| Crystal | Symmetry | Case | Method | Result |
|---|---|---|---|---|
| Ga5InN6 | P3m1 | - | PET-MAD-S 1.6 (machine-learned potential) | mean atomic volume 12 Å³ per atom |
| Al2NP | R3m | +1% uniaxial strain along [1-100] | DFT-PBEsol | mean atomic volume 15 Å³ per atom |
| MnZn3SeTe3 | Amm2 | at 1 GPa | DFT (LDA) | highest spin moment of any atom 4.113 μ_B |
| Hf1 S4 Zr1 | Cmmm, No. 65 | - | DFT-r2SCAN | mean atomic volume 23 Å³ per atom |